Simulation summary

Q: What does r2SCAN meta-GGA give for Ni vacancy (V_Ni) in amorphous Ni₅₅W₄₅ (mean value over the sites sampled) (remark: not checked against measurements; a learned potential made the glass; sites were chosen for an easy hop of the host's atom)?
A: The barrier for a neighbouring Ni atom to hop in is 0.80 eV.

Task: estimate the ωB97X-D3(BJ) result for the reactant complex (RC) of the protolysis MoCl₃F₂(g) + HF(g) → MoCl₂F₃(g) + HCl(g) (doublet state).
Answer: H-Cl distance (bond that the reaction forms) 2.42 Å and H-Cl Mayer bond order (bond that the reaction forms) 0.06

Task: estimate the r2SCAN meta-GGA result for vacancy-mediated magnesium diffusion in Hf (P6₃/mmc, no. 194) (substituting for Hf, as a complex with a vacant Hf site).
Answer: magnetic moment of Mg (in the lowest state) 0 μB, relaxation volume (in the lowest state) -9.0 Å³ and shortest Mg-Hf distance (in the lowest state) 3.12 Å

Task: estimate the r2SCAN meta-GGA result for aluminum-site tungsten in corundum (Al₂O₃) (N↑ − N↓ equivalent to 1 μB at q = -2 and 0 μB at q = -3) (remark: one charge is never the lowest (negative U); a lower state was found).
Answer: mass-weighted displacement ΔQ between the charge states (-2/-3) 4.43 amu^½ Å and largest displacement of an atom between the charge states (-2/-3) 0.62 Å

Task: estimate the PBEsol ΔSCF on r2SCAN+rVV10 geometries result for a C atom (in C12H33HfN4; bonded to 2 H, N and C; C-N 1.45 Å, C-C 1.52 Å; one of 3 alike) of reacted Hf(NEtMe)4 (turned into C12H33HfN4 (with H from the slab, on O)) on amorphous HfO2 with 6.7 OH per nm² (coverage 0.42 per nm²) (remark: its lab check passed, but had no case like this; one small patch, and a learned potential made the glass; other products may be lower).
Answer: core-level C 1s binding energy (from the vacuum level of the adsorbate-free surface, calibrated to one measured line) 289.93 eV

Task: estimate the optB88-vdW//rev-vdW-DF2 result for the reaction NH2* → NH* + H* on Si-terminated tetragonal MoSi2(112) precovered with 16.9 Si per nm² (1.24 nm² cell) (remark: the same calculation in rev-vdW-DF2 missed its lab check on clean surfaces' barriers; the surface itself rearranges; the layer rearranges into a lower form than its reference; the layer has a lower arrangement that the search missed; counts from the reactant's rearranged layer).
Answer: activation barrier from the adsorbed reactant 1.26 eV

Task: estimate the harmonic transition-state theory on RPBE//rev-vdW-DF2 result for the reaction C6H6* + O* → cyclo[CCHCHCHCHCH]* + OH* on Rh(100).
Answer: log10 of the forward rate constant in s⁻¹ (200 °C, per site at unit coverages) -0.6, log10 of the forward rate constant in s⁻¹ (300 °C, per site at unit coverages) 1.6, log10 of the forward rate constant in s⁻¹ (400 °C, per site at unit coverages) 3.1 and log10 of the backward rate constant in s⁻¹ (300 °C, per site at unit coverages) 8.8

Q: What does r2SCAN+rVV10 give for the band of the O-H stretch of OH bonded to Si (one mode per cell) at the reacting site after the step Ru(chd)(CO)3 → Ru(chd)(CO)2* + CO (chd = 1,3-cyclohexadiene) on α-cristobalite SiO2(101) with 4.9 single silanols per nm² (1.6 nm² cell) (remark: such values missed their lab check in r2SCAN+rVV10; the product may have lower forms)?
A: The harmonic wavenumber is 3816 cm-1, the anharmonic wavenumber (Morse estimate) is 3629 cm-1 and the harmonic wavenumber with D in place of H is 2778 cm-1.

Task: estimate the r2SCAN+rVV10 result for the ligand transfer F* + CH3OH → OCH3* + HF, which hands OCH3 to a top Ga atom (originally bonded to 3 F and 2 O) on fluorinated β-Ga₂O₃ (010) surface with an F coverage of 11.6 nm⁻² (cell area 1.37 nm²) (remark: the surface is metastable, as it has a lower form).
Answer: zero-point correction to the activation barrier (from the adsorbed state) -0.07 eV, zero-point correction to the transition-state energy (relative to the separated reactants) 0.03 eV, zero-point correction to the adsorption energy before reaction 0.1 eV and zero-point correction to the reaction energy (from the separated reactants to the separated products) -0.05 eV

Task: estimate the r2SCAN meta-GGA result for vacancy-mediated indium diffusion on the tantalum sublattice in α-Ta (path: the lowest for long-range travel).
Answer: migration barrier 0.97 eV

Task: estimate the r2SCAN meta-GGA result for Fd-3m diamond doped to a level of 1.4×10²¹/cm³ by replacing 0.781% of its C with As (periodically doped with neutral impurities, r2SCAN cell parameters from before doping, excluding SOC) (remark: the same calculation in HSE06 missed its lab check).
Answer: calculated change in the band gap (undoped host with as many electrons in jellium) -0.007 eV, optical effective mass (undoped host with as many electrons in jellium) 0.410 m_e and unscreened plasma energy (undoped host with as many electrons in jellium) 2.16 eV

Task: estimate the PBEsol + Landauer transport result for 7 atomic layers of N-terminated rocksalt TaN(111) sandwiched between B20 CoSi(001) electrodes (written from the bottom layer up, lattice-matched with 5:12:5 surface cells, strains up to 2.7%, close-packed rows misoriented by 7° at the lower interface and 7° at the upper) (remark: the same calculation in r2SCAN missed its lab check on sharp joins of pure metals; an idealized interface; a layer is distorted or partly rebuilt; sensitive to the cell, as the crystal has few channels; its magnetic state is unsure).
Answer: specific resistance 76.4 fΩ m², mean electron reflection probability 85.7 % and Landauer conductance per area 0.01122 ×10¹⁵ S/m²

Task: estimate the HSE06 on r2SCAN geometries result for an O atom (bonded to 1 In and 2 Ga; to 2 In and 2 Ga without the defect; 2.33 Å from the defect) at an O vacancy holding one H (charge -1; as H on metal; the missing O was bonded to 2 In and 2 Ga; nearest metals Ga at 1.8 Å, In at 2.4 Å, Ga at 2.5 Å, In at 3.1 Å and In at 3.3 Å) in In-Ga-Zn oxide (amorphous, 2:3:1 metal atomic ratio) (remark: such values missed their lab check; a learned potential made the glass; it may ionize in a larger cell; metals trap two of the electrons, and in HSE06 such forms are almost never as stable as charge +1).
Answer: quadrupole coupling C_Q of ¹⁷O 5.07 MHz

Q: What does r2SCAN meta-GGA give for zinc-site sodium neighboring zinc-site gallium in B4 OZn (charge 0, C1 symmetry, local vibrational mode: the 2nd highest of 3 found about its light atoms, mostly of atoms other than the defect's Na) (remark: its lab check passed, but had no case like this; the defect has a further local mode, which wasn't calculated; may lie within the host's longitudinal optical band)?
A: The harmonic wavenumber is 598 cm-1.

Q: What does DD-r2SCAN give for zirconium-site molybdenum in m-O₂Zr (most stable geometry for each charge state) (remark: not checked against measurements)?
A: The lowest principal value of the elastic dipole (positive if it expands the crystal) (charge +2, Fermi level at the valence band top) is -13.9 eV, the middle principal value of the elastic dipole (positive if it expands the crystal) (charge +2, Fermi level at the valence band top) is -6.3 eV and the highest principal value of the elastic dipole (positive if it expands the crystal) (charge +2, Fermi level at the valence band top) is -1.7 eV.

Task: estimate the HSE06 hybrid DFT result for Al on C's site next to S on C's site in C (Fd-3m) (in its lowest form at each charge).
Answer: lowest principal value of the elastic dipole (positive if it expands the crystal) (charge 0) 36.0 eV, middle principal value of the elastic dipole (positive if it expands the crystal) (charge 0) 45.3 eV and highest principal value of the elastic dipole (positive if it expands the crystal) (charge 0) 76.6 eV